Q: What does PBEsol give for Ni₄Cd₃Si₃ in #6 ((100)-plane biaxial strain: +1.6%)?
A: The density of states within about 0.2 eV of the Fermi level is 0.289 states/eV per atom and the mean in-plane stress, positive in tension is 3.708 GPa.

Q: What does WC give for CsCl-type titanium aluminide?
A: The density of states within about 0.2 eV of the Fermi level is 1.207 states/eV per atom and the mean Fermi velocity is 2.573 10⁵ m/s.

Q: What does r2SCAN give for Pt₃NiGeSi₃ in #6 ((001)-plane biaxial strain: -0.8%)?
A: The density of states within about 0.2 eV of the Fermi level is 0.285 states/eV per atom.

Task: estimate the PBE result for AgCuAl₃ in #8.
Answer: density of states within about 0.2 eV of the Fermi level 0.316 states/eV per atom

Q: What does PBE give for calcite-type VBO3 in R-3c (no spin)?
A: The density of states within about 0.2 eV of the Fermi level is 1.441 states/eV per atom and the energy relative to the ferromagnetic start is 829.9 meV per V atom.

Q: What does PBE give for Al3V2As3 in R32 (spins ferromagnetic)?
A: The density of states within about 0.2 eV of the Fermi level is 0.532 states/eV per atom, the spin polarisation near the Fermi level is -40.21 % and the largest spin moment on one atom is 1.118 μB.

Q: What does PBEsol give for Sc₂CO in #166?
A: The density of states within about 0.2 eV of the Fermi level is 0.092 states/eV per atom.

Q: What does LAK give for Mo₂Co₂NiSi₄ in #156 ((0001)-plane biaxial strain: +1.5%)?
A: The density of states within about 0.2 eV of the Fermi level is 0.584 states/eV per atom.

Q: What does PBEsol give for BaTaO₃ in #221 ((111)-plane biaxial strain: -1.5%) (remark: doubtful)?
A: The density of states within about 0.2 eV of the Fermi level is 0.235 states/eV per atom.

Q: What does PBE+D3(BJ) give for Ba₂Bi in #139?
A: The density of states within about 0.2 eV of the Fermi level is 0.646 states/eV per atom.

Q: What does PBEsol give for AuGaSTe in #6?
A: The density of states within about 0.2 eV of the Fermi level is 0.509 states/eV per atom.

Q: What does PBEsol give for Sr₂SnRuO₆ in #87?
A: The density of states within about 0.2 eV of the Fermi level is 0.494 states/eV per atom, the spin polarisation near the Fermi level is -99.56 % and the largest spin moment on one atom is 1.376 μB.

Q: What does optB88-vdW give for tungsten mononitride in #186 ((0001)-plane biaxial strain: +3%)?
A: The density of states within about 0.2 eV of the Fermi level is 0.717 states/eV per atom and the mean Fermi velocity is 3.632 10⁵ m/s.

Q: What does rVV10 give for MoNbS₃Se in #6?
A: The density of states within about 0.2 eV of the Fermi level is 0.516 states/eV per atom.

Task: estimate the r2SCAN+rVV10 result for PbCdTe₂ in #166 (under biaxial strain of +1.5% in the (0001) plane, other dimensions fixed) (remark: doubtful).
Answer: density of states within about 0.2 eV of the Fermi level 0.042 states/eV per atom

Task: estimate the PBEsol result for W₄MoCAs₄ in #156 ((11-20)-plane biaxial strain: -1.5%).
Answer: density of states within about 0.2 eV of the Fermi level 0.440 states/eV per atom, energy relative to the unstrained cell 9.682 meV/atom and mean in-plane stress, positive in tension -7.080 GPa

Q: What does LDA give for RbGaCuP₂ in #115 (remark: doubtful)?
A: The density of states within about 0.2 eV of the Fermi level is 0.216 states/eV per atom.

Q: What does PBE give for an atomically thin sheet of WVSe₄?
A: The density of states within about 0.2 eV of the Fermi level is 0.421 states/eV per atom, the spin polarisation near the Fermi level is -16.24 % and the largest spin moment on one atom is 0.631 μB.

Q: What does PBE give for NiBN₂ in #187 (cell parameters taken from FeBN₂)?
A: The density of states within about 0.2 eV of the Fermi level is 0.433 states/eV per atom and the largest spin moment on one atom is 0.000 μB.

Task: estimate the r2SCAN result for ordered Ta₀.₅Nb₀.₅As₀.₂₅P₀.₇₅ in #5 (under uniaxial strain of +2% in the [100] direction) (remark: doubtful).
Answer: density of states within about 0.2 eV of the Fermi level 0.091 states/eV per atom

Q: What does PBEsol give for ordered VSn₀.₅Ge₀.₅ in #47 (P = 8 GPa)?
A: The density of states within about 0.2 eV of the Fermi level is 0.796 states/eV per atom and the mean Fermi velocity is 3.731 10⁵ m/s.

Task: estimate the rev-vdW-DF2 result for ReSSe in #186 (P = 2 GPa).
Answer: density of states within about 0.2 eV of the Fermi level 0.724 states/eV per atom

Task: estimate the BLYP result for HfZrN2 in C2/m (-3% uniaxial strain along [001]).
Answer: density of states within about 0.2 eV of the Fermi level 0.275 states/eV per atom

Task: estimate the PBE result for ordered Hf₀.₅Zr₀.₅Ni₃ in #187 (under uniaxial strain of +2% in the [11-20] direction).
Answer: density of states within about 0.2 eV of the Fermi level 0.267 states/eV per atom and energy relative to the unstrained cell 3.124 meV/atom